Calculated properties

| formula | space group | case | theory | remark | result | observed |
|---|---|---|---|---|---|---|
| tetragonal Pd8NbTi | #83 | P = 6 GPa | LDA | - | electronic density of states near the Fermi level (within about 0.2 eV) 0.898 states/eV per atom | - |
| cubic NbFePb2O6 | #225 | - | MS2 | not the ground state | electronic density of states near the Fermi level (within about 0.2 eV) 0.390 states/eV per atom; electron spin polarization in an energy window around EF -100 %; largest single-site spin moment (m_max) 0.857 Bohr magnetons | PbFe0.5Nb0.5O3 (alloy, rhombohedral perovskite, R3): ordered moment 2.55 μB (polycrystal, for Fe, 4.2 K, neutron diffraction) |
| hexagonal AlB2 | #191 | [11-20]–[1-100] shear strain: +3.6% | LDA | - | electronic density of states near the Fermi level (within about 0.2 eV) 0.121 states/eV per atom; E_strained − E_unstrained 8.380 meV atom⁻¹; shearing stress 8.948 GPa | - |
| HfAg | P4/nmm | +2.25% shear strain between [100] and [001] | rMS-RPBEl | - | electronic density of states near the Fermi level (within about 0.2 eV) 0.529 states/eV per atom; mean Fermi speed 4.806 10⁵ m/s; E_strained − E_unstrained 2.431 meV atom⁻¹; shearing stress 1.782 GPa | - |
| delafossite CoPdO2 | #166 | [1-100]–[0001] shear strain: +3% | r²SCAN-L | - | electronic density of states near the Fermi level (within about 0.2 eV) 0.150 states/eV per atom | - |
| La2Ir3CuIn4 | P-4m2 | - | r²SCAN+D3(BJ)+SOC | - | electronic density of states near the Fermi level (within about 0.2 eV) 0.643 states/eV per atom | - |
| InSe | P63/mmc | started as wurtzite | optB86b-vdW | - | electronic density of states near the Fermi level (within about 0.2 eV) 0.513 states/eV per atom; mean Fermi speed 5.965 10⁵ m/s | - |
| PbSiGe2 | Pmm2 | +1.5% biaxial strain in the (001) plane, other dimensions held | rMS-RPBEl | - | electronic density of states near the Fermi level (within about 0.2 eV) 0.091 states/eV per atom | - |
| Hf2Zr4RuSn2 | Amm2 | - | r²SCAN | - | electronic density of states near the Fermi level (within about 0.2 eV) 0.947 states/eV per atom; GH 52.90 GPa; Young's modulus (Voigt–Reuss–Hill average) 138.2 GPa; νH 0.306; vL (polycrystal) 4.570 km/s; isotropic aggregate VS 2.416 km/s | - |
| rhombohedral Nb4TaC5 | #166 | P = 6 GPa | r²SCAN | - | electronic density of states near the Fermi level (within about 0.2 eV) 0.364 states/eV per atom | - |
| rutile WO2 | P42/mnm | +0.5% biaxial strain in the (100) plane | GGA-PBEsol | - | electronic density of states near the Fermi level (within about 0.2 eV) 0.299 states/eV per atom; E_strained − E_unstrained 0.567 meV atom⁻¹; mean biaxial stress (tension positive) 1.860 GPa | - |
| monoclinic Ni2Y2CGe2 | #12 | - | r²SCAN | - | electronic density of states near the Fermi level (within about 0.2 eV) 0.599 states/eV per atom | - |
| hexagonal NbC | #187 | uniaxial strain ε = +1.6% along [0001] | HSE12 | - | electronic density of states near the Fermi level (within about 0.2 eV) 0.535 states/eV per atom | - |
| MgLa2CoCd | P4/mmm | - | SCAN | - | electronic density of states near the Fermi level (within about 0.2 eV) 0.816 states/eV per atom | - |
| tetragonal PbSiP2 | #122 | - | LDA+SOC | - | electronic density of states near the Fermi level (within about 0.2 eV) 0.042 states/eV per atom | - |
| orthorhombic Ag4TiMg | #65 | - | HSE12 | - | electronic density of states near the Fermi level (within about 0.2 eV) 0.282 states/eV per atom | - |
| tetragonal Ni4Cu4Ru | #139 | - | GGA-PBEsol | - | electronic density of states near the Fermi level (within about 0.2 eV) 1.045 states/eV per atom; electron spin polarization in an energy window around EF -47.29 %; largest single-site spin moment (m_max) 1.202 Bohr magnetons | - |
| ScNb2In3 | Cmmm | - | GGA-PBEsol | - | electronic density of states near the Fermi level (within about 0.2 eV) 0.530 states/eV per atom | - |
| La2Pd3ZnSb4 | P-4m2 | - | SOGGA | - | electronic density of states near the Fermi level (within about 0.2 eV) 0.356 states/eV per atom | - |
| cubic In2Sr6O | #225 | uniaxial strain ε = -1% along [111] | MS-B86bl | - | electronic density of states near the Fermi level (within about 0.2 eV) 1.147 states/eV per atom | - |
| trigonal Pt2TaSSe5 | #156 | - | rVV10+SOC | - | electronic density of states near the Fermi level (within about 0.2 eV) 0.319 states/eV per atom | - |
| monoclinic Al2PtCo | #4 | uniaxial strain ε = -1.5% along [100] | HSE06 | - | electronic density of states near the Fermi level (within about 0.2 eV) 0.180 states/eV per atom; electron spin polarization in an energy window around EF -41.59 %; largest single-site spin moment (m_max) 1.517 Bohr magnetons | - |
| trigonal Al2NbTi3N2 | #156 | - | AM05 | - | electronic density of states near the Fermi level (within about 0.2 eV) 0.459 states/eV per atom | - |
| rhombohedral SrLi2In2P2 | #166 | lattice parameters set to Na2Li2SrP2 values | HSE06 | - | electronic density of states near the Fermi level (within about 0.2 eV) 0.257 states/eV per atom | - |